Crystal, Symmetry, System, Method, Remark, Result
TiSiTe, P4/nmm, -, PBEsol, -, density of states within about 0.4 eV of the Fermi level 0.343 states/eV per atom; highest zone-centre vibration of the computed cell 394.3 cm⁻¹
CrNi9W2, P-3m1, -, PBEsol, -, density of states within about 0.4 eV of the Fermi level 1.156 states/eV per atom; spin polarisation near the Fermi level 27.87 %; shear modulus (Hill average) 94.54 GPa; Young's modulus (Hill average) 251.2 GPa; highest zone-centre vibration of the computed cell 281.9 cm⁻¹; largest spin moment on one atom 2.891 μB
Mg2NbPd3, P4/mmm, -, r2SCAN+D3(BJ)+SOC, -, density of states within about 0.4 eV of the Fermi level 0.412 states/eV per atom
Hf6InMo3Tl2, Cmmm, -, LDA (VWN), -, density of states within about 0.4 eV of the Fermi level 0.594 states/eV per atom
CuBiIn4, P4/mmm, -, r2SCAN, -, density of states within about 0.4 eV of the Fermi level 0.394 states/eV per atom; highest zone-centre vibration of the computed cell 164.2 cm⁻¹
BaGeZn, Cmcm, -, PBEsol, -, density of states within about 0.4 eV of the Fermi level 0.405 states/eV per atom
CdLa4MgPt4, C2/m, -, WC, -, density of states within about 0.4 eV of the Fermi level 0.715 states/eV per atom
NiPdSn4, P4/mmm, -, PBEsol, -, density of states within about 0.4 eV of the Fermi level 0.408 states/eV per atom
Mn6Mo2W, Fmmm, -, GAM, doubtful, density of states within about 0.4 eV of the Fermi level 1.091 states/eV per atom; spin polarisation near the Fermi level -30.00 %; largest spin moment on one atom 3.168 μB
B2BaCoIr, I-4m2, -, BEEF-vdW, -, density of states within about 0.4 eV of the Fermi level 0.382 states/eV per atom
Ba3InO5, I4/mcm, -, HSE06, -, density of states within about 0.4 eV of the Fermi level 0.828 states/eV per atom
Ag4Pd2Pt3, Fmm2, -, optB88-vdW, -, density of states within about 0.4 eV of the Fermi level 0.769 states/eV per atom
Y6P3TeS2, C2/m, +3.38% shear strain between [100] and [010], r2SCAN, -, density of states within about 0.4 eV of the Fermi level 0.329 states/eV per atom; energy relative to the unstrained cell 4.931 meV/atom; shear stress 1.990 GPa
Ta2C (tantalum hemicarbide), P-31m, -, AM05, -, density of states within about 0.4 eV of the Fermi level 0.385 states/eV per atom
Ta2NiAl3, P63/mmc, -, PBEsol, -, density of states within about 0.4 eV of the Fermi level 0.447 states/eV per atom; shear modulus (Hill average) 125.6 GPa; Young's modulus (Hill average) 305.7 GPa; elastic constant C11 340.9 GPa; elastic constant C12 81.31 GPa; elastic constant C13 103.5 GPa
CuInNiPd, P-1, -, HSE06, "doubtful: the average over energy may be far from the value at the Fermi level itself, and can even change the other way", density of states within about 0.4 eV of the Fermi level 0.247 states/eV per atom
Fe2Sb2O7, C2/m, on the lattice of Fe2As2O7, rev-vdW-DF2, -, density of states within about 0.4 eV of the Fermi level 0.531 states/eV per atom; spin polarisation near the Fermi level -88.79 %; largest spin moment on one atom 3.614 μB
Au4SnPbSb4, C2/m, -, HSE06, -, density of states within about 0.4 eV of the Fermi level 0.401 states/eV per atom; energy of mixing from Au2SnSb2 and Au2PbSb2 in the R-3m structure 1.168 meV/atom
Ge4MoSi4Ti2W, C222, -, BLYP+SOC, -, density of states within about 0.4 eV of the Fermi level 0.383 states/eV per atom
CuLi2Ni5, I4/mmm, -, PBEsol+SOC, -, "density of states within about 0.4 eV of the Fermi level 1.278 states/eV per atom; largest spin moment on one atom 0.344 μB; largest orbital moment on one atom, in size 0.031 μB"
In2LaMg2YZn4, C222, -, HSE06, -, density of states within about 0.4 eV of the Fermi level 0.436 states/eV per atom; shear modulus (Hill average) 32.06 GPa; Young's modulus (Hill average) 81.85 GPa; highest zone-centre vibration of the computed cell 259.3 cm⁻¹; energy of mixing from MgLaZn2In and MgYZn2In in the I-4m2 structure 2.679 meV/atom; Poisson's ratio (Hill average) 0.277
NbPtS8Sn2, P2/m, -, LDA+SOC, -, density of states within about 0.4 eV of the Fermi level 0.296 states/eV per atom
Co2MoTi3, P4/mmm, -, MS-B86bl, -, density of states within about 0.4 eV of the Fermi level 0.899 states/eV per atom
CSi5Y8, I-4, -, HSEsol, -, density of states within about 0.4 eV of the Fermi level 0.268 states/eV per atom